Computed values

Task: estimate the optB86b-vdW on r²SCAN geometries result for Y dissolved in zirconium carbide ZrC (space group Fm-3m, no. 225) (rich limits set by the pure elements or spontaneous vacancies, ignoring other compounds) (remark: the same calculation in r2SCAN missed its lab check; this route is in doubt).
Answer: equilibrium activation energy of diffusion by Zr vacancies, from its most stable site (Zr-rich) 11.85 eV and equilibrium activation energy of diffusion by Zr vacancies, from its most stable site (C-rich) 10.67 eV

Task: estimate the RPBE on r²SCAN geometries result for dissolved Zn in ZrB2 (space group P6/mmm) (rich limits set by the pure elements or spontaneous vacancies, ignoring other compounds) (remark: the same calculation in r2SCAN missed its lab check; may not be converged with the cell's size; this route is in doubt).
Answer: equilibrium activation energy of diffusion by Zr vacancies, from its most stable site (Zr-rich) 12.49 eV and equilibrium activation energy of diffusion by Zr vacancies, from its most stable site (B-rich) 6.51 eV

Task: estimate the r2SCAN meta-GGA result for Fe dissolved in zirconium nitride ZrN (space group Fm-3m, no. 225) (rich limits set by the pure elements or spontaneous vacancies, ignoring other compounds) (remark: this method missed its lab check).
Answer: equilibrium activation energy of diffusion by Zr vacancies, from its most stable site (Zr-rich) 5.33 eV, equilibrium activation energy of diffusion by N vacancies, from its most stable site (Zr-rich) 2.79 eV, equilibrium activation energy of diffusion by Zr vacancies, from its most stable site (N-rich) 2.98 eV and equilibrium activation energy of diffusion by N vacancies, from its most stable site (N-rich) 9.30 eV